Simulation summary

| formula | symmetry | case | method | remark | result |
|---|---|---|---|---|---|
| Cu2O3 | Fdd2 | - | CHGNet 0.3.0 (machine-learned potential) | - | cell volume per atom 10.4 Å³/atom |
| AuIrV$_3$Nb$_3$ | R3 | - | DFT-LDA | doubtful: it includes the strain energy of another functional's geometry | ΔH$_f$ -0.23 eV per atom |
| SnAlV$_6$ | Pm$\bar{3}$ | - | r2SCAN+SOC | - | N(E) within ~0.4 eV of E$_F$ 1.361 states/eV per atom |
| AlPt$_4$La$_2$Si$_3$ | C222 | Pb$_\text{Si}$ center (4-fold site), 1 in 9 | DFT (r2SCAN) | - | unit-cell parameter a 6.114 Å; cell length b 6.128 Å; c-axis lattice parameter 10.15 Å; average bond length at the dopant site (4 nearest neighbors) 2.746 Å; atomic volume change ΔΩ/Ω$_0$ 2.547 % |
| Pd$_8$SbP$_2$ (100) | C2/m | 7.1 Å film | v2-sregTM | - | N(E) within ~0.2 eV of E$_F$ 0.530 states/eV per atom |
| Pb$_2$AgClBr$_4$ | C2/m | - | DFT (PBEsol) | - | aggregate shear-wave velocity V$_S$ 1.395 km s⁻¹; Debye temperature (elastic) 155.5 K |
| NbZrN$_2$ | P6$_3$mc | Hf$_\text{Zr}$ center, 12.5% Hf | r2SCAN+SOC | doubtful: the cells may differ in a second way, such as a distortion that only some of them made, so their differences needn't come from the stated change | N(E) within ~0.4 eV of E$_F$ 0.352 states/eV per atom |
| FeCa$_2$N$_2$ (001) | C2/m | 5.6 Å film | hybrid DFT (HSE06) | not the ground state; doubtful: it includes the strain energy of another functional's geometry | surface energy σ 1.19 J m-2 |